| Formula | Symmetry | System | Method | Result | measured |
|---|---|---|---|---|---|
| Au2Na3I | #123 | - | DFT (PBEsol) | minimum optical phonon frequency ω_min at the Γ point (imaginary modes negative) 29.33 1/cm | - |
| Sn2ZrS4Se2 | #156 | under 1 GPa pressure | HSE06+D3(BJ) | minimum optical phonon frequency ω_min at the Γ point (imaginary modes negative) 30.45 1/cm | - |
| FrAgF5 | C2/m | - | DFT (PBEsol) | minimum optical phonon frequency ω_min at the Γ point (imaginary modes negative) 37.92 1/cm | - |
| mercury(II) metavanadate (HgV2O6) | #12 | - | PET-OMat-S (machine-learned potential) | minimum optical phonon frequency ω_min at the Γ point (imaginary modes negative) 65.23 1/cm | - |
| LiZnGe | F-43m | - | SevenNet-l3i5 (machine-learned potential) | minimum optical phonon frequency ω_min at the Γ point (imaginary modes negative) 39.83 1/cm | - |
| WLuO4 | #13 | biaxially strained by +2.4% in the (010) plane, cell otherwise fixed | DFT (PBEsol) | minimum optical phonon frequency ω_min at the Γ point (imaginary modes negative) 62.71 1/cm | - |
| AlGaInSb3 | #156 | - | DFT (r2SCAN) | minimum optical phonon frequency ω_min at the Γ point (imaginary modes negative) 36.39 1/cm; lattice thermal conductivity (κ_xx + κ_yy + κ_zz)/3 at 300 K 16.55 W/(m·K); in-plane (⊥ c) lattice thermal conductivity at 300 K 18.10 W/(m·K); lattice thermal conductivity in the c direction at 300 K 13.45 W/(m·K); average κ_L at 300 K (isotopically pure) 16.77 W/(m·K) | - |
| Mg5SSeTe3 | #160 | - | MACE-MPA-0 (machine-learned potential) | minimum optical phonon frequency ω_min at the Γ point (imaginary modes negative) 26.47 1/cm | - |
| Nb6NiPt | Pm-3 | - | DFT (r2SCAN) | minimum optical phonon frequency ω_min at the Γ point (imaginary modes negative) 88.75 1/cm | - |
| ZrSrSi2O7 | #63 | - | r2SCAN+D3(BJ) | minimum optical phonon frequency ω_min at the Γ point (imaginary modes negative) 73.50 1/cm; average high-frequency dielectric constant 3.042; orientationally averaged refractive index in the long-wavelength limit 1.744 | - |
| lead(II,IV) oxide (Pb3O4) | #55 | biaxial ε_∥ = -1.5%, (100) plane | DFT (PBEsol) | minimum optical phonon frequency ω_min at the Γ point (imaginary modes negative) 29.62 1/cm; average high-frequency dielectric constant 6.941; orientationally averaged refractive index in the long-wavelength limit 2.635 | unstrained Pb3O4 (minium): refractive index 2.42 (at 589 nm, single listed value) |
| TiVZr2Si4 | #6 | - | DFT (PBEsol) | minimum optical phonon frequency ω_min at the Γ point (imaginary modes negative) 156.8 1/cm; EPC constant λ 0.327; electronic mean free path at T = 300 K 4.785 nm | - |